Calculated properties

P + Cd system (two neutral atoms in free space), lowest electronic state found, head-on collision, vs. center-of-mass energy / scalar-relativistic PBE0 (remark: not checked against measurements) / apsis of the collision at 1 eV 2.023 Å / apsis of the collision at 3 eV 1.829 Å / apsis of the collision at 10 eV 1.571 Å / apsis of the collision at 30 eV 1.304 Å / apsis of the collision at 100 eV 1.021 Å / apsis of the collision at 300 eV 0.793 Å
P + Nb system (two neutral atoms in free space), lowest electronic state found, head-on collision, vs. center-of-mass energy / scalar-relativistic Hartree-Fock (remark: not checked against measurements) / apsis of the collision at 1 eV 1.883 Å / apsis of the collision at 3 eV 1.770 Å / apsis of the collision at 10 eV 1.558 Å / apsis of the collision at 30 eV 1.310 Å / apsis of the collision at 100 eV 1.034 Å / apsis of the collision at 300 eV 0.776 Å
an isolated pair of neutral B and Ga atoms, lowest electronic state found, head-on collision, by centre-of-mass energy / scalar-relativistic r2SCAN (remark: not checked against measurements) / apsis of the collision at 1000 eV 0.3322 Å / apsis of the collision at 3000 eV 0.2029 Å
Se + Cd system (two neutral atoms in free space), lowest electronic state found, head-on collision, vs. center-of-mass energy / scalar-relativistic ωB97M-V (remark: not checked against measurements) / apsis of the collision at 1 eV 1.955 Å / apsis of the collision at 3 eV 1.835 Å / apsis of the collision at 10 eV 1.630 Å / apsis of the collision at 30 eV 1.396 Å / apsis of the collision at 100 eV 1.127 Å / apsis of the collision at 300 eV 0.899 Å
K + Rb system (two neutral atoms in free space), lowest electronic state found, head-on collision, vs. center-of-mass energy / scalar-relativistic Hartree-Fock (remark: not checked against measurements) / apsis of the collision at 1000 eV 0.547 Å / apsis of the collision at 3000 eV 0.374 Å
an isolated pair of neutral Rh and W atoms, lowest electronic state found, head-on collision, by centre-of-mass energy / scalar-relativistic ωB97M-V (remark: not checked against measurements) / apsis of the collision at 300 eV 0.946 Å / apsis of the collision at 1000 eV 0.721 Å / apsis of the collision at 3000 eV 0.531 Å
Ti + Ta system (two neutral atoms in free space), lowest electronic state found, head-on collision, vs. center-of-mass energy / scalar-relativistic LDA (remark: not checked against measurements; lacks spin-orbit coupling, which matters here) / apsis of the collision at 1 eV 1.557 Å / apsis of the collision at 3 eV 1.516 Å / apsis of the collision at 10 eV 1.412 Å / apsis of the collision at 30 eV 1.258 Å / apsis of the collision at 100 eV 1.040 Å
Sc + Pb system (two neutral atoms in free space), lowest electronic state found, head-on collision, vs. center-of-mass energy / scalar-relativistic ωB97M-V (remark: not checked against measurements) / apsis of the collision at 300 eV 0.895 Å / apsis of the collision at 1000 eV 0.649 Å / apsis of the collision at 3000 eV 0.4591 Å
an isolated pair of neutral Pd and Sn atoms, lowest electronic state found, head-on collision, by centre-of-mass energy / scalar-relativistic CCSD(T) (remark: not checked against measurements) / apsis of the collision at 1000 eV 0.712 Å
an isolated pair of neutral Cr and Mo atoms, lowest electronic state found, head-on collision, by centre-of-mass energy / scalar-relativistic LDA (remark: not checked against measurements) / apsis of the collision at 1000 eV 0.588 Å / apsis of the collision at 3000 eV 0.407 Å
an isolated pair of neutral Ar and V atoms, lowest electronic state found, head-on collision, by centre-of-mass energy / scalar-relativistic CCSD(T) (remark: not checked against measurements) / apsis of the collision at 1 eV 2.161 Å / apsis of the collision at 3 eV 1.856 Å / apsis of the collision at 10 eV 1.552 Å / apsis of the collision at 30 eV 1.259 Å / apsis of the collision at 100 eV 0.941 Å / apsis of the collision at 300 eV 0.710 Å
Cu + Hg system (two neutral atoms in free space), lowest electronic state found, head-on collision, vs. center-of-mass energy / scalar-relativistic Hartree-Fock (remark: not checked against measurements) / apsis of the collision at 1 eV 2.266 Å / apsis of the collision at 3 eV 1.978 Å / apsis of the collision at 10 eV 1.688 Å / apsis of the collision at 30 eV 1.429 Å / apsis of the collision at 100 eV 1.148 Å / apsis of the collision at 300 eV 0.898 Å
an isolated pair of neutral Cd and La atoms, lowest electronic state found, head-on collision, by centre-of-mass energy / scalar-relativistic CCSD(T) (remark: not checked against measurements) / apsis of the collision at 1 eV 2.517 Å / apsis of the collision at 10 eV 1.908 Å / apsis of the collision at 30 eV 1.579 Å / apsis of the collision at 100 eV 1.250 Å / apsis of the collision at 300 eV 0.993 Å / apsis of the collision at 1000 eV 0.734 Å
O + Zr system (two neutral atoms in free space), lowest electronic state found, head-on collision, vs. center-of-mass energy / scalar-relativistic Hartree-Fock (remark: not checked against measurements) / apsis of the collision at 1000 eV 0.4334 Å / apsis of the collision at 3000 eV 0.282 Å
Mo + La system (two neutral atoms in free space), lowest electronic state found, head-on collision, vs. center-of-mass energy / scalar-relativistic CCSD(T) (remark: not checked against measurements) / apsis of the collision at 1 eV 1.860 Å / apsis of the collision at 3 eV 1.788 Å / apsis of the collision at 10 eV 1.648 Å / apsis of the collision at 30 eV 1.462 Å / apsis of the collision at 100 eV 1.214 Å / apsis of the collision at 1000 eV 0.712 Å
I + Bi system (two neutral atoms in free space), lowest electronic state found, head-on collision, vs. center-of-mass energy / scalar-relativistic Hartree-Fock (remark: not checked against measurements; lacks spin-orbit coupling, which matters here) / apsis of the collision at 1 eV 2.322 Å / apsis of the collision at 3 eV 2.185 Å / apsis of the collision at 10 eV 1.947 Å / apsis of the collision at 30 eV 1.670 Å / apsis of the collision at 100 eV 1.342 Å